First-principles data

In<sub>2</sub>AlAs<sub>3</sub> (space group P3m1); r2SCAN+rVV10; lowest optical phonon at the zone centre (negative if imaginary): 40.53 cm⁻¹
wurtzite MgO (space group P6<sub>3</sub>mc); r2SCAN+D4; lowest optical phonon at the zone centre (negative if imaginary): 198.9 cm⁻¹; mean electronic relative permittivity: 2.817; long-wavelength refractive index (mean over directions): 1.678; birefringence (extraordinary less ordinary index): 0.026 [observed: MgO (NaCl type, Fm-3m): electronic permittivity = 3; MgO (periclase, Fm-3m): refractive index = 1.735 (at 589 nm)]
B2 RuAl (space group Pm-3m), -1.5% equibiaxial strain in (111); PET-MAD-S 1.6 (machine-learned potential); lowest optical phonon at the zone centre (negative if imaginary): 312.2 cm⁻¹
PbAsO3 (space group Fm-3m), at 8 GPa; MACE-MPA-0 (machine-learned potential); lowest optical phonon at the zone centre (negative if imaginary): -130.4 cm⁻¹
SnPb<sub>3</sub>S<sub>4</sub> (space group Pm-3m), using the SnPb<sub>3</sub>Se<sub>4</sub> cell parameters; MACE-MPA-0 (machine-learned potential); lowest optical phonon at the zone centre (negative if imaginary): -138.1 cm⁻¹
In<sub>2</sub>GaSb<sub>3</sub> (space group P3m1); PBEsol; lowest optical phonon at the zone centre (negative if imaginary): 29.82 cm⁻¹
GaAlO<sub>3</sub> (space group R3c), at 2.5 gigapascals; PBEsol; lowest optical phonon at the zone centre (negative if imaginary): 192.6 cm⁻¹
CuIr (space group P4/mmm); SevenNet-l3i5 (machine-learned potential); lowest optical phonon at the zone centre (negative if imaginary): 99.45 cm⁻¹
sulvanite Cu3NbS4 (space group P-43m), -1% uniaxial strain along [001]; LDA; lowest optical phonon at the zone centre (negative if imaginary): 88.75 cm⁻¹
FeRu (space group P4/mmm), -0.5% axial strain in the [100] direction; PBEsol (remark: doubtful); lowest optical phonon at the zone centre (negative if imaginary): 164.9 cm⁻¹
MoCu (space group P4/nmm); PET-OMat-S (machine-learned potential); lowest optical phonon at the zone centre (negative if imaginary): -79.48 cm⁻¹
Mg<sub>2</sub>ZnS<sub>3</sub> (space group P3m1); PBE; lowest optical phonon at the zone centre (negative if imaginary): 66.33 cm⁻¹
TaW<sub>7</sub> (space group Cmmm); EAM (force field); lowest optical phonon at the zone centre (negative if imaginary): 45.40 cm⁻¹
SrBi2TiO6 (space group R32); BLYP; lowest optical phonon at the zone centre (negative if imaginary): -246.5 cm⁻¹
K2TiCl4Br2 (space group Imm2); PET-OMAD-S (machine-learned potential); lowest optical phonon at the zone centre (negative if imaginary): -30.61 cm⁻¹
Mg3SSeTe (space group Imm2, no. 44); PET-OMat-S (machine-learned potential); lowest optical phonon at the zone centre (negative if imaginary): 55.27 cm⁻¹